Calculated properties

Calculations on the (110) surface plane of TaTl₃S₄ (space group I-43m, No. 217) with DFT (r2SCAN) yield a γ_surf of 0.13 J/m^2. Calculations on the (100) surface of Ag3TaS4 (space group P-43m) with DFT (r2SCAN) yield a γ_surf of 0.33 J/m^2. With DFT (r2SCAN), we obtain for the (211) surface plane of tetragonal Fe₂B (space group I4/mcm, No. 140) a γ_surf of 2.64 J/m^2. Calculations on the (101) surface plane of ScCu₁₂Bi₁₀GdSr₁₂S₃₆ (space group Pm, No. 6) with DFT (r2SCAN) (remark: may be polar) yield a γ_surf of 0.54 J/m^2. Calculations on the (111) surface plane of Zn₂Ba₂As₂O (space group P-4m2, No. 115) with r2SCAN+rVV10 yield a γ_surf of 0.69 J/m^2. Calculations on the (10-10) surface of Sr3ZrSi2O9 (space group P-3m1) with DFT (r2SCAN) yield a γ_surf of 0.51 J/m^2. Calculations on the (010) surface of Ir2Te3Se3 (space group Pmn21) with r2SCAN+rVV10 yield a γ_surf of 0.86 J/m^2. Calculations on the (11-21) surface plane of V₃SnPb₃KO₁₂ (space group P-3, No. 147) with DFT (r2SCAN) yield a γ_surf of 0.34 J/m^2. With DFT (r2SCAN), we obtain for the (011) surface plane of PbCs₂Te₂ (space group P-1, No. 2) a γ_surf of 0.10 J/m^2. Calculations on the (100) surface of RbTl2BiSe3 (space group P213) with r2SCAN+rVV10 yield a γ_surf of 0.30 J/m^2. Calculations on the (221) surface of Ni3Si (space group Pm-3m) (no spin) with DFT (r2SCAN) yield a γ_surf of 2.42 J/m^2. With DFT (r2SCAN), we obtain for the (20-1) surface of Nb10O23 (space group C2/m) a γ_surf of 0.92 J/m^2. With r2SCAN+rVV10, we obtain for the (710) surface of B5AsP4 (space group C2221) a γ_surf of 2.34 J/m^2. With DFT (r2SCAN), we obtain for the (112) surface of Be2GeSiN4 (space group I-4) (remark: may be polar) a γ_surf of 3.11 J/m^2. Calculations on the (10-11) surface plane of alpha-quartz SiO₂ with DFT (r2SCAN) yield a γ_surf of 1.26 J/m^2. Experiment gives it a surface energy of 0.41 J/m² (quartz, (10-11) face, 77 K). With DFT (r2SCAN), we obtain for the (101) surface plane of MnP-type ZrTe a γ_surf of 0.72 J/m^2. Calculations on the (0001) surface plane of Au₃CsS₂ (space group P-3m1, No. 164) (differently terminated) with r2SCAN+rVV10 (remark: may be polar) yield a γ_surf of 0.54 J/m^2. Calculations on the (001) surface plane of Mo₃W₂O₁₅ (space group P2₁, No. 4) with r2SCAN+U+rVV10 yield a γ_surf of 0.38 J/m^2. Calculations on the (010) surface plane of Bi₂Ge₂S₇ (space group P1, No. 1) with r2SCAN+rVV10 yield a γ_surf of 0.22 J/m^2. Calculations on the (11-2) surface plane of InScMgS₄ (space group P2/c, No. 13) with r2SCAN+rVV10 yield a γ_surf of 0.77 J/m^2. With r2SCAN+rVV10, we obtain for the (010) surface plane of SnBaSeS (space group P2₁/c, No. 14) a γ_surf of 0.33 J/m^2. Calculations on the (001) surface plane of Ga₃Nb (space group I4/mmm, No. 139) with DFT (r2SCAN) yield a γ_surf of 1.49 J/m^2. Calculations on the (101) surface plane of Ga₅Hg₄KSe₆S₆ (space group P1, No. 1) (differently terminated) with DFT (r2SCAN) yield a γ_surf of 0.38 J/m^2. Calculations on the (001) surface plane of SnSi₉ (space group C2/m, No. 12) with DFT (r2SCAN) yield a γ_surf of 1.40 J/m^2. With r2SCAN+rVV10, we obtain for the (10-10) surface plane of Al₃LuTe₆ (space group P-31c, No. 163) (remark: may be polar) a γ_surf of 0.38 J/m^2. Calculations on the (13-1) surface plane of Hf₂Au₂AgNaO₆ (space group C2/m, No. 12) with DFT (r2SCAN) yield a γ_surf of 0.87 J/m^2. Calculations on the (001) surface plane of TaSrO₃ (space group Pnma, No. 62) with DFT (r2SCAN) yield a γ_surf of 1.31 J/m^2. With DFT (r2SCAN), we obtain for the (100) surface plane of Ti₆Ge₅ (space group Ibam, No. 72) a γ_surf of 1.59 J/m^2. With DFT (r2SCAN), we obtain for the (0001) surface plane of La₆Cs₂Ge₅Se₇ (space group P-62m, No. 189) a γ_surf of 0.21 J/m^2. Calculations on the (010) surface plane of LaBaSiN₃ (space group Cmce, No. 64) with DFT (r2SCAN) yield a γ_surf of 0.62 J/m^2. Calculations on the (010) surface plane of IrTi (space group Cmcm, No. 63) with DFT (r2SCAN) yield a γ_surf of 1.89 J/m^2. With r2SCAN+U+rVV10, we obtain for the (10-2) surface plane of VBa₂I₆ (space group P2₁/c, No. 14) a γ_surf of 0.25 J/m^2.